Crystal  Symmetry  Method  Remark  Formation energy per atom [eV/atom]
KLi2P  R-3m, no. 166  DFT (LDA)  doubtful: it includes the strain energy of another functional's geometry  -0.59